r²SCAN predicts that intermetallic AuZnAl4 in P4/mmm has an ε′(633 nm) of 13 and a dielectric loss factor ε″ at 633 nm wavelength of 13.
r²SCAN+rVV10 predicts that La3As2Te in Immm has a reflectance at 450 nm of 30 %, a reflectance at 550 nm of 32 %, a reflectance at 633 nm of 31 % and a reflectance at 650 nm of 30 %.
r²SCAN predicts that scandium zinc germanide (Sc2Zn16Ge) in R3m has a maximum ρλ over the transport axes of 20.8 ×10⁻¹⁶ Ω m².
r²SCAN+rVV10 gives Rb4GeS4 in P4_2/nmc a V/N of 31.8 Å³ per atom.
r²SCAN+rVV10 predicts that barium neodymium cadmium selenide (Ba4Nd2Cd3Se10) in Cmc2_1 has a closest Cd–Se contact distance of 2.54 angstrom, a closest Nd–Se contact distance of 2.94 angstrom and a closest Ba–Se contact distance of 3.23 angstrom.
r²SCAN predicts that intermetallic Y2MgIr4Sn3 in P-4m2 has a plasma frequency of 3.79 eV, a √⟨v_F²⟩ of 4.76 ×10⁵ m/s, a ρ0 × λ of 17.2 ×10⁻¹⁶ Ω m², a lowest plasma frequency ωp of 3.29 eV, a maximum Drude plasma frequency of 4.02 eV and a ρλ along the most favorable axis of 15.2 ×10⁻¹⁶ Ω m².
r²SCAN gives intermetallic Ta6RuGa in Pm-3 a Vzz at the Ta nucleus of -22.4 ×10²¹ V/m², a (Vxx − Vyy)/Vzz at the Ta site of 0.48, an abs(CQ) for Ta of 1720 MHz, a highest pure quadrupole resonance frequency of tantalum of 360 MHz, a Vzz at the Ru nucleus of 0.00 ×10²¹ V/m² and a Vzz at the Ga nucleus of 0.00 ×10²¹ V/m².
r²SCAN gives YMg2Au2Zn2 in R-3m a bulk modulus B0 of 79 GPa.